{"compound": "amorphous indium zinc oxide with an atomic In:Zn ratio of 1:1", "system": "O atom (neighbours Zn at 1.98 Å (which has 4 O), In at 2.14 Å (5 O), In at 2.15 Å (5 O), In at 2.22 Å (5 O); 2.43 Å from the defect) at an O vacancy holding one H (charge +1; as H on metal; the missing O was bonded to 4 In; nearest metals In at 2.1 Å, In at 2.1 Å, In at 2.4 Å, In at 2.5 Å and In at 3.6 Å)", "method": "r2SCAN ΔSCF", "remark": "not checked against measurements; a learned potential made the glass; without the cell's charged background, about 0.2 eV higher per unit of positive charge", "O 1s BE shift vs. mean O BE of the defect-free film [eV]": 0.08}
{"compound": "bare Cu(111) slab", "system": "reaction Hf(NMe2)4 → Hf(NMe2)3* + NMe2* (Hf(NMe2)4 = tetrakis(dimethylamido)hafnium) at a full inhibitor layer of hexanethiol (bound by HexSH → C6H13S* + ½ H2; 6.1 per nm²), 1.48 nm² cell, gas at 10 Pa", "method": "transition-state theory on r2SCAN+rVV10", "remark": "not checked against measurements; a surface atom is drawn up, over an unknown barrier; from a constrained structure, not a true saddle; its electronic state is in doubt; with estimated vibrations", "log10 A (s⁻¹), reaction from the adsorbed state, 250 °C": 9.9, "log k (base 10, k in s⁻¹) for the surface reaction from the adsorbed state at 250 °C": -29.3}
{"compound": "polar orthorhombic (Pca21) ZrO2 with Ce on 6.25% of the cation sites", "system": "clamped to the polar phase's (001) plane at 0% biaxial strain, in its own lowest orientation, one quasi-random Zr30Ce2O64 cell", "method": "r2SCAN+rVV10", "volume per cation [Å^3]": 34.38, "mean in-plane stress (tensile positive) [GPa]": 0.0}
{"compound": "wurtzite-structure GaN containing 25 at.% strontium and 25 at.% hafnium relative to total cations", "system": "stress-free, one quasi-random Ga24Sr12Hf12N48 cell, single domain", "method": "PBEsol", "remark": "not checked against measurements", "piezoelectric coefficient e33 [C m⁻²]": 1.63, "piezoelectric coefficient e31 [C m⁻²]": -0.45, "piezoelectric coefficient e15 [C m⁻²]": -0.28, "piezoelectric stress constant e31,f of a clamped thin film [C m⁻²]": -1.43}
{"compound": "α-alumina", "space_group": "R-3c", "system": "C–N complex (CAl–NO), charge -2", "method": "r2SCAN", "Bader atomic charge at a single Al site (distance to defect centre: 2.2 Å) [e]": 2.50, "Bader atomic charge at a single Al site (distance to defect centre: 2.3 Å) [e]": 2.50, "Bader atomic charge at a single Al site (distance to defect centre: 2.4 Å) [e]": 2.50, "Bader atomic charge at a single O site (distance to defect centre: 2.5 Å) [e]": -1.62, "mean Bader charge per atom for 2 O atoms lying 2.6 Å from the defect center [e]": -1.60, "net Bader charge of one oxygen atom located 2.7 Å from the center of the defect, for the lower-valued of 2 kinds of site there [e]": -1.68}
{"compound": "4H-SiC", "space_group": "P63mc", "system": "P on C's site next to a vacancy of C, 4H polytype, charge +2, spin 1/2, on the quasi-cubic site of C and the quasi-cubic site of C, about C1 symmetry, nucleus: Si with 3 C at 1.84 to 1.88 Å, 3.23 Å from the atom with the most spin", "method": "HSE06", "N↑ − N↓ in the atom's Voronoi cell [electrons]": 0.185, "l = 0 projected spin population in the atom's PAW sphere [electrons]": 0.011, "p-orbital spin population in the atom's PAW sphere [electrons]": 0.059, "N_d↑ − N_d↓ in the atom's PAW sphere [electrons]": 0.005}
{"compound": "amorphous SiCN:H dielectric whose H atomic fraction is 39% (represented by Si36N22C28H54)", "system": "reaction Si-N + CH3OH → Si-OCH3 + H-N of one molecule with one Si-N bond, at one 1.77 Å bond picked for a low transition state, with the attacked Si bonded to 2 N and 2 C, and the leaving N to 1 H and 2 Si at angles of 116° and 118° to the bond, with the molecule beside it, before it reacts", "method": "r2SCAN+rVV10", "remark": "the glass is a bond-switching model", "leaving-group distance d(Si–N_lg) at the attacked Si [Å]": 1.78, "interatomic distance from the attacked Si center to the O of the reacting molecule [Å]": 4.04, "O(molecule)–H(transferred) distance [Å]": 0.98, "r(leaving N···transferred H) [Å]": 2.07}
{"compound": "α-cristobalite SiO2(101) surface with a single-silanol density of 4.9 nm⁻²", "system": "reaction O-SiH(NMe2)2* + O3 → O-SiH(NMe2)(NMeCH2-OOOH)* (oxidant's insertion; following O-H* + SiH(NMe2)3 → O-SiH(NMe2)2* + HNMe2; the grafted Si is bonded to one O of the surface), 1.63 nm² cell", "method": "HSE06-D3(BJ)//r2SCAN+rVV10", "remark": "not checked against measurements", "energy change on going from the separated reactants to the product [eV]": -2.29, "reaction energy for the lowest-energy site found, from separated reactants to product [eV]": -2.57}